With r2SCAN+rVV10, we obtain for the reaction [C4H10O3P]H* + MoF6 → [C4H10O3P]MoF5* + HF at a full inhibitor layer of butylphosphonic acid (bound by BuPO3H2 → PC4H10O3* + ½ H2; 5.4 per nm²) on clean (110) facet of W (simulation cell cross-section 1.48 nm²) (remark: an unconfirmed saddle; its electronic state is in doubt) a reacting H-F distance at the transition state of 1.17 angstrom, a reacting Mo-O distance at the transition state of 2.88 angstrom, a reacting O-H distance at the transition state of 1.16 angstrom and a reacting Mo-F distance at the transition state of 3.46 angstrom.